Computed values

* Hf8C3N2 in C2/m, No. 12: r2SCAN shear modulus of elasticity 106 GPa, E 266 GPa
* rock-salt YSe in Fm-3m: r2SCAN+rVV10 shear modulus of elasticity 37 GPa, E 98 GPa
* Ba3Au3Zn2 in Cmcm, No. 63: r2SCAN shear modulus of elasticity 11 GPa, E 30 GPa
* cryolite-type Na3CrF6: r2SCAN+U shear modulus of elasticity 28 GPa, E 72 GPa